Pb₂Si₄C₃Ge₃ (space group P3m1), external pressure of 1.5 GPa
functional: PBE
mean density of states in a window of roughly ±0.4 eV centred on EF: 0.220 states/eV per atom

Nb₂Fe₃Si (niobium iron silicide) (space group P3̄m1)
functional: PBE
formation enthalpy: -0.4 eV/atom

GdCuInO₄ (gadolinium copper indium oxide) (space group I4mm)
functional: MACE-MPA-0 (machine-learned potential)
lowest optical phonon frequency at Γ (imaginary shown as negative): -73.45 cm-1

S (space group P3₁21)
functional: PBE+D3(BJ)
mass per unit volume: 2.233 g/cc
average distance from each atom to its closest neighbor: 2.077 Å
cell length a: 4.327 Å
cell parameter along the c axis: 4.411 Å
average S-site bond length (2 nearest neighbors): 2.077 Å
experiment: S (octahedral (orthorhombic), Fddd): density 2.07 g/cm³ (273 K)

AgPt3Au2 (space group C2)
functional: r²SCAN
cell length a: 4.922 Å
b lattice parameter: 8.566 Å
cell parameter along the c axis: 4.858 Å
mass per unit volume: 18.49 g/cc
average distance from each atom to its closest neighbor: 2.790 Å
lattice parameter β (conventional cell): 107.6 degrees

PtNi₃Si₈ (platinum nickel silicide) (space group R3̄m)
functional: MACE-MPA-0 (machine-learned potential)
elastic constant C44: 36.25 GPa
Poisson's ratio (Voigt–Reuss–Hill average): 0.391
isotropic aggregate VP: 5.861 km/s
vt (polycrystal): 2.483 km/s
Debye temperature from elastic wave velocities: 344.9 K

Zr₂TiVSi₈ (zirconium titanium vanadium silicide) (space group P2)
functional: MACE-MPA-0 (machine-learned potential)
cell volume per atom: 15 Å³/atom

HfSi₅N₈ (space group Pm)
functional: PBE
mass per unit volume: 4.397 g/cc
average distance from each atom to its closest neighbor: 1.760 Å
cell length a: 7.825 Å
b lattice parameter: 3.003 Å
cell parameter along the c axis: 7.865 Å
lattice parameter β (conventional cell): 118.3 degrees